r2SCAN+U run on FeTi₂TaO₈ (Cmmm, orthorhombic) finished: largest atomic moment = 4.02 μB, magnetisation = 0.00 T, lead of parallel spins over the best other order = -8 meV per magnetic atom
r2SCAN+U run on BiMnTiO₅ (Pbam, orthorhombic) finished: largest atomic moment = 3.31 μB, magnetisation = 0.00 T, lead of parallel spins over the best other order = -36.6 meV per magnetic atom
r2SCAN+rVV10 run on Co2GaRh3S8 (R-3m) finished: largest atomic moment = 2.17 μB, magnetisation = 0.00 T, lead of parallel spins over the best other order = -58 meV per magnetic atom
DFT (r2SCAN) run on Ni₂Pd₃ (P-1, triclinic) finished: largest atomic moment = 1.07 μB, magnetisation = 0.49 T, size of the spin polarisation at Fermi level = 66 %, lead of parallel spins over the best other order = 51 meV per magnetic atom
DFT (r2SCAN) run on ordered Cs₀.₂₅Rb₀.₇₅IrTaO₆ (P312, trigonal) (remark: the magnetic order is undecided) finished: largest atomic moment = 1.13 μB, magnetisation = 0.00 T
r2SCAN+U+rVV10 run on TmCuO₃ (Pnma, orthorhombic) (remark: 4f moments left out) finished: largest atomic moment = 0.86 μB, magnetisation = 0.00 T
DFT (r2SCAN) run on MnPtAs (F-43m, cubic) finished: largest atomic moment = 4.02 μB, magnetisation = 0.89 T, size of the spin polarisation at Fermi level = 51 %, lead of parallel spins over the best other order = 108 meV per magnetic atom
r2SCAN+U run on NiCoO₂ (P4/mmm, tetragonal) finished: largest atomic moment = 2.58 μB, magnetisation = 0.00 T, lead of parallel spins over the best other order = -88 meV per magnetic atom